First-principles data

Calculations on a neutral vacancy on the Cd sublattice (V_Cd) in RbHoCdSe3 in Cmcm, orthorhombic with r2SCAN+rVV10 (remark: 4f moments left out) yield a total magnetic moment difference (cell with one vacancy minus perfect cell) of 0.00 μB.
With r²SCAN, we obtain for Fe5B3 in I4/mcm, tetragonal a formation energy from the elements of -0.24 eV/atom.